| compound | symmetry | method | volume per atom [Å³/atom] |
|---|---|---|---|
| hexagonal Ta2WOs3 | P6_3/mmc, no. 194 | r²SCAN | 16.1 |